Calculated properties

Compound, Space group, Case, Functional, Remark, Result
clinopyroxene magnesium metagermanate, "C2/c, #15", "boron substituting for germanium, 1 in 8", DFT (PBEsol), -, substitution energy 0.58 eV
S3 Se1 W2, "P2/m, #10", -, optB88-vdW, -, formation energy per atom -0.99 eV/atom
Al3 Cu1 La3 Pd2, "P-62m, #189", -, DFT (PBEsol), -, incompressibility 84 GPa
Ga5 In1 S4 Se2, "Cm, #8", "2D form, 1 layer", HSE06+D3, -, cleaving energy 0.20 J/m²
Mn3Cu4Ge2, P-62m, "(10-10) surface, 6.0 Å film", r2SCAN meta-GGA, -, mean distance to the closest neighbouring atom 2.504 angstrom; geometric slab thickness excluding atomic radii 4.369 angstrom; shortest interatomic contact 2.467 angstrom
Ag4 Al2 Cu1 Ni1 Te8, "C2, #5", -, DFT (PBEsol), -, formation energy per atom -0.11 eV/atom
YFe6Ga6, Immm, -, PBEsol+DMFT, -, largest persistent d-electron local moment in the paramagnet 1.447 μ_B; largest instantaneous d-electron local moment 2.156 μ_B
In2Al2AsSb3, P3m1, "neutral Sb-on-In antisite (next to 4 Sb), 32-atom cell, from the pure elements", r2SCAN meta-GGA, -, E_f 1.63 eV
α-Sr2VO4, "I4/mmm, #139", "niobium substituting for vanadium, 1 in 5", r2SCAN+rVV10, -, DOS near EF (about ±0.4 eV) 0.150 states/eV per atom; spin polarization around the Fermi energy 95.52 %; total magnetic moment per cell 5 μ_B; maximum spin magnetic moment on a single atom 1.000 μ_B
As2 Ga1 In2 Sb1, "P-3m1, #164", -, v2-sregTM, -, calculated band-gap energy 0.00 eV
Heusler V3Al, -, "(110) facet, 8.5 Å film", DFT (PBEsol), -, DOS near EF (about ±0.2 eV) 1.060 states/eV per atom
Au4 Mg3 Y2, -, "(10-10)-oriented film, about 8 Å thick (on the ordered crystal's own axes), with Ag for the outermost Au", DFT (PBEsol), -, mean distance to the closest neighbouring atom 2.785 angstrom; separation of the outermost nuclei along the surface normal 6.232 angstrom; separation between a replacement atom and the closest atom in the rest of the thin film 2.770 angstrom
Ti2InN MAX phase, -, "platinum substituting for titanium, 1 in 16", r2SCAN meta-GGA, -, unit cell dimension a 3.085 angstrom; lattice parameter c 14.07 angstrom; avg. dopant–NN distance (3 neighbors) 2.641 angstrom; relative change in mean atomic volume 1.314 %
MnCo5Ga4, P4/mmm, -, r2SCAN+rVV10, doubtful: it includes the strain energy of another functional's geometry, formation energy per atom -0.23 eV/atom
Au2 Sn3, "R-3c, #167", -, DFT (PBEsol), -, average volume per atom 24.5 Å³ per atom
Mo1 O6 Rb1 Te1, "P312, #149", "(11-20) facet, 8.0 Å film", r2SCAN meta-GGA, -, mean distance to the closest neighbouring atom 1.942 angstrom; geometric slab thickness excluding atomic radii 7.943 angstrom; shortest interatomic contact 1.706 angstrom
Ag3 Cu1, "P4/mmm, #123", -, HSE06 hybrid DFT, doubtful: it includes the strain energy of another functional's geometry, formation energy per atom 0.04 eV/atom
Rh2 Y2 Zn1, "Immm, #71", "aluminum substituting for zinc, 25% Al", r2SCAN meta-GGA, -, DOS near EF (about ±0.4 eV) 0.485 states/eV per atom
As4 Ga4 In1 Sb1, "Imm2, #44", "(010) facet, 8.3 Å film", mTASK, -, calculated band-gap energy 1.43 eV
Cd2 O6 Sb1 Y1, "R3, #146", "neutral yttrium vacancy, 40-atom cell, from the pure elements", r2SCAN meta-GGA, -, E_f 14.32 eV
KHoS2, R-3m, "(11-20) surface, 8.0 Å film", HSE06 hybrid DFT, not the ground state, ionisation energy 5.19 eV
Co1 Mo2 Ni1 Si2, "R3m, #160", "zinc substituting for silicon (4-fold site), 1 in 8", DFT (PBEsol), -, substitution energy 0.71 eV
La2 Sc1 Y1, "R3m, #160", "(11-20) facet, 3.5 Å film", r2SCAN+SOC, -, DOS near EF (about ±0.2 eV) 2.201 states/eV per atom
K3AgH4, Imm2, -, DFT (PBEsol), -, me* 0.69 m0